We ran r2SCAN on Zr_Cu substitutional defect in amorphous Cu₅₀Ta₅₀ (arithmetic mean over sites) (remark: not checked against measurements; a learned potential made the glass; only 1 site gave a value; sites were chosen for an easy hop of the host's atom) and found that its Eb(solute–V_Cu), neighbouring pair, positive for attraction is 0.00 eV and its migration barrier into a neighboring Cu vacancy is 0.55 eV.